DFT results

ordered Si0.5Ge0.5 (Pm) was studied in r2SCAN, where its G_H equals 62.64 GPa, its isotropic Young's modulus in the Voigt–Reuss–Hill (VRH) scheme equals 151.2 GPa, its Poisson's ratio (Voigt–Reuss–Hill average) equals 0.207, its empirically estimated Vickers hardness equals 9.458 GPa and its aggregate compressional wave velocity V_P equals 6.588 km/s.
Within PET-MAD-S 1.6 (machine-learned potential), CaCu3Zn2 (Cmmm) is found to have a G_H of 38.51 GPa, an isotropic Young's modulus in the Voigt–Reuss–Hill (VRH) scheme of 99.98 GPa, a Poisson's ratio (Voigt–Reuss–Hill average) of 0.298, an aggregate compressional wave velocity V_P of 4.561 km/s, a polycrystalline shear wave velocity of 2.447 km/s and a Debye temperature derived from elastic moduli of 325.9 K.
Within PET-OMAD-S (machine-learned potential), Ca6PAsCl6 (P4/mmm) is found to have a G_H of 28.55 GPa, an isotropic Young's modulus in the Voigt–Reuss–Hill (VRH) scheme of 70.24 GPa, a second-order elastic constant C11 of 102.2 GPa, a second-order elastic constant C12 of 14.07 GPa, a second-order elastic constant C13 of 13.94 GPa and a second-order elastic constant C33 of 102.1 GPa.
ScAl3O6 (R3) was studied in SevenNet-l3i5+D3(BJ) (machine-learned potential), where its G_H equals 116.5 GPa, its isotropic Young's modulus in the Voigt–Reuss–Hill (VRH) scheme equals 297.0 GPa, its second-order elastic constant C11 equals 401.7 GPa, its second-order elastic constant C12 equals 170.4 GPa, its second-order elastic constant C13 equals 121.3 GPa and its second-order elastic constant C33 equals 355.0 GPa.
Pt2PdSi (P21/m) was studied in PET-OMat-S (machine-learned potential), where its G_H equals 33.10 GPa and its isotropic Young's modulus in the Voigt–Reuss–Hill (VRH) scheme equals 92.47 GPa.
ordered Cd0.5Zn0.5S0.75Se0.25 (P3m1) was studied in Stillinger-Weber (force field), where its G_H equals 37.93 GPa, its isotropic Young's modulus in the Voigt–Reuss–Hill (VRH) scheme equals 97.12 GPa, its second-order elastic constant C11 equals 126.7 GPa, its second-order elastic constant C12 equals 46.63 GPa, its second-order elastic constant C13 equals 45.54 GPa and its second-order elastic constant C33 equals 134.4 GPa.
Within PET-OMat-S (machine-learned potential), ordered ZrSi0.25Ge0.75 (Pmm2) is found to have a G_H of 47.71 GPa, an isotropic Young's modulus in the Voigt–Reuss–Hill (VRH) scheme of 123.8 GPa, a Poisson's ratio (Voigt–Reuss–Hill average) of 0.297, an aggregate compressional wave velocity V_P of 5.280 km/s, a polycrystalline shear wave velocity of 2.836 km/s and a Debye temperature derived from elastic moduli of 339.7 K.
Within MACE-MPA-0 (machine-learned potential), ZnCd2S2Se (P3m1) is found to have a G_H of 17.15 GPa, an isotropic Young's modulus in the Voigt–Reuss–Hill (VRH) scheme of 46.33 GPa, a second-order elastic constant C11 of 79.83 GPa, a second-order elastic constant C12 of 38.85 GPa, a second-order elastic constant C13 of 33.78 GPa and a second-order elastic constant C33 of 92.46 GPa.
Within GFN1-xTB (tight binding), ordered Ge0.8Si0.2 (R-3m) is found to have a G_H of 36.26 GPa, an isotropic Young's modulus in the Voigt–Reuss–Hill (VRH) scheme of 93.10 GPa, a second-order elastic constant C11 of 124.9 GPa, a second-order elastic constant C12 of 48.39 GPa, a second-order elastic constant C13 of 42.43 GPa and a second-order elastic constant C33 of 129.0 GPa.
ordered HgSe0.5Te0.5 (P3m1) was studied in PBE (remark: doubtful), where its G_H equals 11.64 GPa, its isotropic Young's modulus in the Voigt–Reuss–Hill (VRH) scheme equals 31.61 GPa, its second-order elastic constant C11 equals 52.57 GPa, its second-order elastic constant C12 equals 33.42 GPa, its second-order elastic constant C13 equals 24.05 GPa and its second-order elastic constant C33 equals 66.04 GPa.
GeSi5C6 (P3m1) (lattice fixed to that of SnSi5C6) was studied in GFN1-xTB (tight binding), where its G_H equals 129.8 GPa, its isotropic Young's modulus in the Voigt–Reuss–Hill (VRH) scheme equals 316.4 GPa, its second-order elastic constant C11 equals 378.0 GPa, its second-order elastic constant C12 equals 113.7 GPa and its second-order elastic constant C13 equals 73.18 GPa.
Sr3ZnFe2O6 (P4/mmm) was studied in PET-OMat-S (machine-learned potential), where its G_H equals 53.96 GPa, its isotropic Young's modulus in the Voigt–Reuss–Hill (VRH) scheme equals 135.5 GPa, its second-order elastic constant C11 equals 195.4 GPa, its second-order elastic constant C12 equals 108.6 GPa, its second-order elastic constant C13 equals 30.10 GPa and its second-order elastic constant C33 equals 141.1 GPa.